* monoclinic SnPt₃S₃Se₅ (Pm, #6), biaxially strained by +2% in the (001) plane, cell otherwise fixed: r²SCAN+D3(BJ) energy relative to the unstrained cell 10.74 meV/atom, mean in-plane stress, positive in tension 3.891 GPa
* tetragonal Pb₄MgS₃Se₂ (I4mm, #107), shear strain of +1.5% between the [100] and [001] directions: SevenNet-0 (machine-learned potential) energy relative to the unstrained cell 0.032 meV/atom, shear stress 0.117 GPa
* tetragonal Au₃Mg (I4/mmm, #139), +1% uniaxial deformation along [001]: MACE-MPA-0 (machine-learned potential) energy relative to the unstrained cell 0.311 meV/atom, uniaxial stress, positive in tension 0.569 GPa
* trigonal Na₂ThSb₂ (P3̄m1, #164), shear strain of +0.75% between the [11̄00] and [112̄0] directions: r²SCAN+SOC energy relative to the unstrained cell 0.136 meV/atom, shear stress 0.183 GPa
* cubic MnAl (Pm3̄m, #221), +1.5% uniaxial deformation along [111]: CHGNet 0.3.0 (machine-learned potential) energy relative to the unstrained cell 0.927 meV/atom, uniaxial stress, positive in tension 1.578 GPa
* monoclinic Cd₆S₂SeTe₃ (Cm, #8), (001) biaxial strain, ε = -2%: Stillinger-Weber (force field) energy relative to the unstrained cell 6.338 meV/atom, mean in-plane stress, positive in tension -1.719 GPa
* monoclinic Ag₂ZnSnSTe₃ (Cm, #8), (001) biaxial strain, ε = -1%: DFT (PBEsol) energy relative to the unstrained cell 0.863 meV/atom, mean in-plane stress, positive in tension -0.466 GPa
* hexagonal HfNiAl (P6̄2m, #189), -3.6% uniaxial deformation along [11̄00]: CHGNet 0.3.0 (machine-learned potential) energy relative to the unstrained cell 2.512 meV/atom, uniaxial stress, positive in tension -1.558 GPa
* triclinic C₄H₅NO₄Se (P1̄, #2), +2.4% uniaxial deformation along [010]: r²SCAN+D3(BJ) (remark: doubtful: a label or description may not fit the structure that was computed) energy relative to the unstrained cell 0.147 meV/atom, uniaxial stress, positive in tension 0.207 GPa
* monoclinic MgCd₃Se₄ (C2/m, #12), +1% uniaxial deformation along [100]: CHGNet 0.3.0 (machine-learned potential) energy relative to the unstrained cell 0.235 meV/atom, uniaxial stress, positive in tension 0.280 GPa
* hexagonal Zr₆IrSb₂ (P6̄2m, #189), (0001) biaxial strain, ε = -1.2%: MACE-MPA-0 (machine-learned potential) energy relative to the unstrained cell 3.825 meV/atom, mean in-plane stress, positive in tension -2.382 GPa
* rhombohedral Cd₂Zn₃S₃Se₂ (R3m, #160), uniaxial strain ∥ [0001]: +2.4%, transverse dimensions constant: Stillinger-Weber (force field) energy relative to the unstrained cell 5.510 meV/atom, uniaxial stress, positive in tension 3.142 GPa
* RbK2Cu3P2 (R-3m), +0.75% uniaxial strain along [11-20]: PET-OMat-S+D3(BJ) (machine-learned potential) energy relative to the unstrained cell 0.145 meV/atom, uniaxial stress, positive in tension 0.259 GPa
* trigonal Hf₂ZrSn₂Se₁₀ (P3̄m1, #164), (0001) biaxial strain, ε = -2%: PET-MAD-S 1.6+D3(BJ) (machine-learned potential) energy relative to the unstrained cell 8.714 meV/atom, mean in-plane stress, positive in tension -2.788 GPa
* tetragonal Nb₂Co₂In (P4/mbm, #127), -1.5% uniaxial deformation along [100]: SevenNet-0 (machine-learned potential) energy relative to the unstrained cell 1.247 meV/atom, uniaxial stress, positive in tension -1.735 GPa
* monoclinic KCN₅O₂ (Cc, #9), biaxially strained by -1.5% in the (001) plane, cell otherwise fixed: r2SCAN meta-GGA energy relative to the unstrained cell 1.595 meV/atom, mean in-plane stress, positive in tension -0.749 GPa
* triclinic CF₅NS₂ (P1̄, #2), (100) biaxial strain, ε = +1%: r²SCAN+D3(BJ) energy relative to the unstrained cell -0.298 meV/atom, mean in-plane stress, positive in tension 0.203 GPa
* tetragonal MnFe₆Co (P4/mmm, #123), -0.75% uniaxial deformation along [001]: SevenNet-l3i5 (machine-learned potential) energy relative to the unstrained cell 0.080 meV/atom, uniaxial stress, positive in tension -0.296 GPa
* tetragonal CaIr₂In₂ (I4/mmm, #139), +3% uniaxial deformation along [001]: SevenNet-0 (machine-learned potential) energy relative to the unstrained cell 4.421 meV/atom, uniaxial stress, positive in tension 2.191 GPa
* monoclinic CaTiP₂O₈ (C2/m, #12), biaxially strained by +3.6% in the (100) plane, cell otherwise fixed: DFT (PBEsol) (remark: doubtful: two programs disagree under PBEsol) energy relative to the unstrained cell 19.47 meV/atom
* rhombohedral Mg₂MoInO₆ (R3, #146), (0001) biaxial strain, ε = +2%: MACE-MPA-0 (machine-learned potential) energy relative to the unstrained cell 7.898 meV/atom, mean in-plane stress, positive in tension 5.380 GPa
* FePt3 (I4/mmm), +0.75% biaxial strain in the (001) plane: HSE12s (remark: doubtful) energy relative to the unstrained cell 1.454 meV/atom, mean in-plane stress, positive in tension 2.111 GPa
* BaCu3O4 (Cmmm), -1.5% uniaxial strain along [100]: PET-OMat-S (machine-learned potential) energy relative to the unstrained cell 2.052 meV/atom, uniaxial stress, positive in tension -2.802 GPa
* Ag3Al5 (Cm), +2% biaxial strain in the (001) plane, other dimensions held: EAM (force field) energy relative to the unstrained cell 8.133 meV/atom, mean in-plane stress, positive in tension 3.506 GPa
* tetragonal ScMn₂Al₅ (I4/mmm, #139), (001) biaxial strain, ε = +0.8%: PET-OMat-S (machine-learned potential) energy relative to the unstrained cell 1.211 meV/atom, mean in-plane stress, positive in tension 1.750 GPa
* rock-salt SnSe (Fm3̄m, #225), (111) biaxial strain, ε = +1.5%: WC energy relative to the unstrained cell 2.574 meV/atom, mean in-plane stress, positive in tension 1.130 GPa
* tetragonal In₂GaPBi₂ (I4̄m2, #119), shear strain of +2.4% between the [001] and [110] directions: PET-OMAD-S (machine-learned potential) energy relative to the unstrained cell 1.473 meV/atom, shear stress 0.614 GPa
* Li4UO5 (I4/m), +1.5% biaxial strain in the (001) plane: rev-vdW-DF2 energy relative to the unstrained cell 1.721 meV/atom, mean in-plane stress, positive in tension 2.143 GPa
* rock-salt BaS (Fm3̄m, #225), (111) biaxial strain, ε = +1.6%: mBEEF energy relative to the unstrained cell 3.543 meV/atom, mean in-plane stress, positive in tension 1.149 GPa
* orthorhombic In₄P₂BiSb (Pmm2, #25), -1.5% uniaxial deformation along [100]: MACE-MPA-0+D3(BJ) (machine-learned potential) energy relative to the unstrained cell 0.828 meV/atom, uniaxial stress, positive in tension -0.566 GPa
* tetragonal TiAu₄ (I4/m, #87), (001) biaxial strain, ε = +2%: r²SCAN+rVV10+SOC energy relative to the unstrained cell 3.949 meV/atom, mean in-plane stress, positive in tension 1.863 GPa
* hexagonal-diamond Ge (P6₃/mmc, #194), shear strain of +4.5% between the [0001] and [11̄00] directions: MACE-MPA-0 (machine-learned potential) energy relative to the unstrained cell 6.091 meV/atom, shear stress 1.813 GPa